{"formula": "clean (100)-oriented TiN surface", "case": "reaction Mo(CO)6 → Mo(CO)5* + CO* at a full inhibitor layer of butanethiol (bound by BuSH → C4H9S* + ½ H2; 5.6 per nm²), 1.78 nm² supercell, gas pressure 10 Pa", "xc": "transition-state theory on r2SCAN+rVV10", "remark": "not checked against measurements; from a constrained structure, not a true saddle; its electronic state is in doubt; the final products' energy is unknown; the reference layer relaxed to a lower form; with estimated vibrations", "log10 of the net turnover frequency in s⁻¹ at 150 °C, neglecting competing reactions": -58.8, "log10 of the net turnover frequency in s⁻¹ at 250 °C, neglecting competing reactions": -48.0, "log10 of the net turnover frequency in s⁻¹ at 350 °C, neglecting competing reactions": -40.5}
{"formula": "amorphous SiO2 film surface with an areal OH density of 4.1/nm²", "case": "reaction O-[C3H9Si]* + Co(iPr-amd)2 → O-Co(iPr-amd)* + [C3H9Si]iPr-amd (Co(iPr-amd)2 = bis(N,N'-diisopropylacetamidinato)cobalt) at a full inhibitor layer of (dimethylamino)trimethylsilane (bound by SiMe3(NMe2) + H* → SiC3H9* + C2H7N; 2.8 per nm²), 1.45 nm² of surface per supercell", "xc": "optB88-vdW//r2SCAN+rVV10", "remark": "not checked against measurements; its electronic state is in doubt; one patch of a glass that a learned potential made; the slab has a lower form", "ΔE, separated reactants → separated products [eV]": 1.13}
{"formula": "clean (110)-oriented NiAl surface", "case": "reaction Ru(dmbd)(CO)3 → C9H9O3Ru* + H* (by C-H scission; Ru(dmbd)(CO)3 = tricarbonyl(2,3-dimethylbutadiene)ruthenium), 0.92 nm² of surface per supercell", "xc": "RPBE//r2SCAN+rVV10", "remark": "r2SCAN+rVV10 missed its lab check on barriers; other bonds change too", "energy of the transition state with respect to the separated reactants [eV]": 2.06}
{"formula": "Cu (111), bare", "case": "reaction [C4H7O2]* + HfCl4 → Cl* + [C4H7O2]HfCl3* at a full inhibitor layer of butanoic acid (bound by nPrCOOH → C4H7O2* + ½ H2; 6.1 per nm²), less one molecule per cell,, 1.48 nm² supercell, gas pressure 10 Pa", "xc": "transition-state theory on r2SCAN+rVV10", "remark": "not checked against measurements; from a constrained structure, not a true saddle; the top may be a constrained point on the way into the layer; with estimated vibrations", "log10 of the net turnover frequency in s⁻¹ at 150 °C, neglecting competing reactions": -5.8, "log10 of the net turnover frequency in s⁻¹ at 250 °C, neglecting competing reactions": -4.8, "log10 of the net turnover frequency in s⁻¹ at 350 °C, neglecting competing reactions": -4.1}
{"formula": "β-Si3N4(0001) surface with 6.0 Cl atoms and 6.0 NH groups per nm²", "case": "MoCl5 adsorbed, 1.50 nm² of surface per supercell", "xc": "r2SCAN+rVV10", "change in the cell's dipole moment on adsorption (positive if its positive end points outward) [e Å]": -0.06, "ZPVE contribution to the adsorption energy [eV]": 0.01, "harmonic entropy change of adsorption, ΔS_ads(250 °C, 1 bar) [J/(mol K)]": -165}
{"formula": "amorphous MoO3 with 4.1 OH per nm² (a model of molybdenum's native oxide)", "case": "reaction C2H5O* + H2 → EtOH + H* at a full inhibitor layer of ethanol (bound by EtOH + OH* → C2H5O* + H2O; 3.4 per nm²), 1.46 nm² cell", "xc": "r2SCAN+rVV10", "remark": "one patch of a glass that a learned potential made", "ZPE correction to the transition-state energy, relative to the separated reactants [eV]": 0.14}
{"formula": "bare W(110)", "case": "bis(diethylamino)silane adsorbed on a full inhibitor layer of aniline (bound by aniline → C6H6N* + ½ H2; 2.7 per nm²), less one molecule per cell,, 1.48 nm² cell", "xc": "transition-state theory on r2SCAN+rVV10", "remark": "not checked against measurements; with estimated vibrations", "Arrhenius activation energy E_a,des for desorption of the intact molecule, T = 250 °C [eV]": 2.68, "base-10 logarithm of the Arrhenius A factor for non-dissociative desorption in s⁻¹ at 250 °C": 20.5, "log10 of the molecular desorption rate constant in s⁻¹ at 150 °C": -11.5, "log10 of the molecular desorption rate constant in s⁻¹ at 250 °C": -5.4, "log10 of the molecular desorption rate constant in s⁻¹ at 350 °C": -1.3}
{"formula": "amorphous Al2O3 film surface with an areal OH density of 7.2/nm²", "case": "reaction [C8H17O3P]H* + MoO2Cl2 → [C8H17O3P]MoO2Cl* + HCl at a full inhibitor layer of octylphosphonic acid (bound by OctPO3H2 → OctPO3H2*; 4.5 per nm²), less one molecule per cell,, 1.11 nm² of surface per supercell", "xc": "r2SCAN+rVV10", "remark": "not checked against measurements; a chelated product may be lower; one patch of a glass that a learned potential made; the reference layer relaxed to a lower form; the slab has a lower form", "ΔE, separated reactants → separated products [eV]": 0.16}
{"formula": "disordered RuO2 layer on Ru(0001), with 3.8 OH per nm² (a model of ruthenium's native oxide) versus amorphous SiO2 with 4.1 OH per nm²", "case": "initial uptake of bis(cyclopentadienyl)ruthenium with no inhibitor, precursor at 10 Pa", "xc": "transition-state theory on r2SCAN+rVV10 (no better than guessing on published processes)", "remark": "this method missed its lab check on sticking probabilities; first steps on ideal surfaces, not a film's selectivity; one patch of a glass that a learned potential made; the slab has a lower form; this approach missed its lab check on selectivity", "log10 of the uptake rate on oxidised Ru over that on SiO2 at 150 °C": 8.8, "log10 of the uptake rate on oxidised Ru over that on SiO2 at 250 °C": 6.3, "log10 of the uptake rate on oxidised Ru over that on SiO2 at 350 °C": 4.7}
{"formula": "bare Ru(0001)", "case": "reaction C7H18NSi* + H2 → SiMe3(NEt2) + H* at a full inhibitor layer of (diethylamino)trimethylsilane (bound by SiMe3(NEt2) → SiC7H18N* + ½ H2; 1.9 per nm²), 1.57 nm² cell, gas at 10 Pa", "xc": "transition-state theory on optB88-vdW//r2SCAN+rVV10", "remark": "r2SCAN+rVV10 missed its lab check on layers' densities and losses; the saddle covers only part of the step", "log10 of the backward rate constant (s⁻¹) at 250 °C": 7.6, "log10 of the reaction probability per impingement at T = 250 °C": -3.0}
{"formula": "Mo (110), bare", "case": "MoCl5 adsorbed on a full inhibitor layer of butyltrihydroxysilane (bound by Si(nBu)(OH)3 → SiC4H11O3* + ½ H2; 5.2 per nm²), less one molecule per cell,, 1.54 nm² of surface per supercell", "xc": "r2SCAN+rVV10", "remark": "the adsorbed precursor is ionized, so this holds only at about one per cell; the reference layer relaxed to a lower form", "closest Cl···H contact, Cl of the molecule to H of an inhibitor [Å]": 2.67, "Bader net charge of the adsorbate [e]": -0.85}
{"formula": "amorphous HfO2 film surface with an areal OH density of 6.7/nm²", "case": "reaction C8H17S* + H2O → OctSH + OH* at a full inhibitor layer of 1-octanethiol (bound by OctSH + OH* → C8H17S* + H2O; 4.2 per nm²), 1.19 nm² supercell, gas pressure 10 Pa", "xc": "transition-state theory on optB88-vdW//r2SCAN+rVV10", "remark": "r2SCAN+rVV10 missed its lab check on layers' densities and losses; one patch of a glass that a learned potential made", "activation energy for reaction out of the adsorbed state from the Arrhenius equation at 250 °C [eV]": 0.71, "log10 of the forward rate constant from the adsorbed state (s⁻¹) at 250 °C": 5.8, "log10 of the backward rate constant (s⁻¹) at 250 °C": 2.4, "Arrhenius activation energy of the gaseous product's desorption step, 250 °C [eV]": 1.97, "log10(k_des/s⁻¹) of the gaseous product at 250 °C": 1.3, "log10 of the reaction probability per impingement at T = 250 °C": -2.7}